KLa2Sc2Ru2As2O5 [I4/mmm] | r²SCAN | ω_log (r2SCAN): 18.0 meV | r2SCAN-calculated λ × mean-squared phonon energy: 99 meV²
MgB2 [I41/amd] | r²SCAN | ω_log (r2SCAN): 55.4 meV | λL (clean limit, r2SCAN): 34 nm | ξ_clean (r²SCAN): 2552 nm | r2SCAN-calculated λ × mean-squared phonon energy: 1433 meV²
NiGaSi [No. 216] | r²SCAN | ω_log (r2SCAN): 20.2 meV | λL (clean limit, r2SCAN): 31 nm | ξ_clean (r²SCAN): 1672 nm | r2SCAN-calculated λ × mean-squared phonon energy: 288 meV² | clean-limit depairing current density: 6 MA/cm²
LiB2C2 [No. 164] | r²SCAN | ω_log (r2SCAN): 50.5 meV | λL (clean limit, r2SCAN): 49 nm | ξ_clean (r²SCAN): 9 nm | relative width of the superconducting gap distribution on the Fermi surface (r2SCAN functional): 154 % | r2SCAN-calculated λ × mean-squared phonon energy: 5509 meV²
SrPt2Al [R-3m] | r²SCAN | ω_log (r2SCAN): 11.4 meV | r2SCAN-calculated λ × mean-squared phonon energy: 82 meV²
Zr5SnTe2 [No. 140] | r²SCAN | ω_log (r2SCAN): 10.4 meV | λL (clean limit, r2SCAN): 101 nm | ξ_clean (r²SCAN): 19 nm | relative width of the superconducting gap distribution on the Fermi surface (r2SCAN functional): 35 % | r2SCAN-calculated λ × mean-squared phonon energy: 198 meV² | thermodynamic critical field Hc at 0 K: 125 mT
Pd3Se4 [No. 12] | r²SCAN | ω_log (r2SCAN): 11.9 meV | λL (clean limit, r2SCAN): 69 nm | ξ_clean (r²SCAN): 619 nm | r2SCAN-calculated λ × mean-squared phonon energy: 101 meV²
ScNbC2 [No. 166] | r²SCAN | ω_log (r2SCAN): 33.0 meV | r2SCAN-calculated λ × mean-squared phonon energy: 589 meV²
TiTa3 [No. 12] | r²SCAN | ω_log (r2SCAN): 11.8 meV | λL (clean limit, r2SCAN): 71 nm | ξ_clean (r²SCAN): 15 nm | relative width of the superconducting gap distribution on the Fermi surface (r2SCAN functional): 31 % | r2SCAN-calculated λ × mean-squared phonon energy: 253 meV²
MgPdAs [No. 139] | r²SCAN | ω_log (r2SCAN): 14.5 meV | r2SCAN-calculated λ × mean-squared phonon energy: 84 meV²
PdH [No. 55] | r²SCAN | ω_log (r2SCAN): 30.7 meV | λL (clean limit, r2SCAN): 48 nm | ξ_clean (r²SCAN): 5522 nm | r2SCAN-calculated λ × mean-squared phonon energy: 1935 meV²
Hf2S [No. 194] | r²SCAN | ω_log (r2SCAN): 15.2 meV | electron–phonon coupling constant times mean square phonon energy: 112 meV²
LaCu2P2 [I4/mmm] | r²SCAN | ω_log (r2SCAN): 13.7 meV | defect-free London length λL: 56 nm | ξ_clean (r²SCAN): 723 nm | r2SCAN-calculated λ × mean-squared phonon energy: 185 meV²
Pt3Ga7 [Im-3m] | r²SCAN | ω_log (r2SCAN): 12.2 meV | r2SCAN-calculated λ × mean-squared phonon energy: 76 meV² | clean-limit depairing current density: 0.00 MA/cm²
Ti2InC [No. 194] | r²SCAN | ω_log (r2SCAN): 31.0 meV | r2SCAN-calculated λ × mean-squared phonon energy: 220 meV²
Ba3Ga2Ge4 [No. 157] | r²SCAN | ω_log (r2SCAN): 8.2 meV | λL (clean limit, r2SCAN): 91 nm | ξ_clean (r²SCAN): 50 nm | relative width of the superconducting gap distribution on the Fermi surface (r2SCAN functional): 49 % | r2SCAN-calculated λ × mean-squared phonon energy: 108 meV²